Computed values

Compound	Symmetry	System	Theory	Remark	Result	lab value
magnesium monoxide (MgO)	Fm$\bar{3}$m	(110) slab, 7.5 Å film	HSE06	-	ionization potential 5.5 eV	MgO (Fm-3m): ionisation energy = 9.1 eV (UPS)
TaNb$_{2}$N$_{3}$	R32	Ta$_{Nb}^{0}$ center, under -1% of biaxial strain in the (0001) plane, 24-atom cell, from the pure elements	SevenNet-l3i5+D3(BJ) (machine-learned potential)	-	formation energy -0.2 eV	-
ordered Hf$_{0.5}$Ti$_{0.5}$N	C2/m	(010) slab, 13.9 Å film	PET-OMAD-S (machine-learned potential)	-	surface energy 2.8 J/m2	-
HfSn2N4	P21/m	-	PET-OMat-S (machine-learned potential)	-	volume 17 Å³/atom	-
Hf$_{2}$Ti$_{2}$N$_{4}$Br$_{3}$Cl	Pm	-	PBE+D3(BJ)	-	energy of mixing from HfTiN2Cl2 and HfTiN2Br2 in the P21/m structure -3.102 meV/atom	-
L12 Ni$_{3}$Fe	Pm$\bar{3}$m	(111) slab, 8.1 Å film	r2SCAN	-	magnetic moment 1.3 μB/atom	-
Ga2AlAs2Sb	Cm	(010) surface, 4.2 Å film	HSE06@PBE	-	calculated band gap 2.2 eV	-
InCu$_{7}$O$_{4}$	C2/m	F$_{O}$ center (3-fold site), 1 in 8	SevenNet-l3i5 (machine-learned potential)	doubtful: it relaxed to a cell whose proportions differ from the given one's by over 8%	substitution energy -0.1 eV	-
ytterbium(II) hydride (YbH$_{2}$)	Pnma	Lu$_{Yb}$ center, 1 in 16	PBEsol	-	lattice constant a 5.556 Å; lattice constant b 3.491 Å; lattice constant c 6.548 Å; mean distance from the doped site to its 9 nearest neighbours 2.186 Å; change in volume per atom -1.072 %	-
Sc2In3Al2N7	R3m	-	PET-OMAD-S+D3(BJ) (machine-learned potential)	-	formation energy -0.9 eV/atom	-
RbC$_{2}$N$_{3}$	Pbcm	-	PBEsol	-	calculated smallest direct gap 4.603 eV	-
In$_{3}$GaSe$_{3}$S	Cm	2D sheet, 1 layer	rev-vdW-DF2	-	formation energy -0.5 eV/atom	-
TiGeO$_{4}$	Cmmm	(010) slab, 12.9 Å film	PBE	-	electron affinity 6.4 eV	-
alpha-ThSi2-type lanthanum disilicide	-	(100) slab, 8.5 Å film	PBEsol	doubtful	density of states within about 0.2 eV of the Fermi level 0.660 states/eV per atom	-
MgCdCl2Br2	#8	nanosheet, 1 monolayer	RPBE+D3	-	ionization potential 7.2 eV	-
In6AlGaAs4Sb4	Pm	-	PBE	-	density 5.238 g/cm³; mean distance to the nearest neighbour 2.667 Å; lattice constant a 7.698 Å; lattice constant b 4.455 Å; lattice constant c 14.77 Å; β of the conventional cell 100.1 °	-